Simulation summary

[r2SCAN+rVV10] ordered RhAsSe0.75S0.25 (R3) (remark: doubtful: it includes the strain energy of another functional's geometry): enthalpy of mixing ΔH_mix from the P213 end members RhAsS and RhAsSe = 9.084 meV per atom